1. the reaction CF3C(O)2CHC(O)CF(O)O* → CF3C(O)2CHCO* + OCFO* on Cu(111): harmonic transition-state theory on rev-vdW-DF2 (remark: this method missed its lab check on barriers) base-10 logarithm of the forward reaction rate constant in s⁻¹ at 200 °C 8.1, base-10 logarithm of the forward reaction rate constant in s⁻¹ at 300 °C 9.1, base-10 logarithm of the forward reaction rate constant in s⁻¹ at 400 °C 9.8, log10 kb (s⁻¹ per site, unit coverages) at 300 °C -2.7
2. an O vacancy holding one H in amorphous Ga-Zn oxide (Ga:Zn = 5:1), mean over sites: DFT (r2SCAN) (remark: a learned potential made the glass; not checked against measurements; the RPA puts such levels lower in energy) E_CBM - E(-/+) -0.34 eV, Ec − E(+1/-1), both charge states taken after any downhill hop -0.42 eV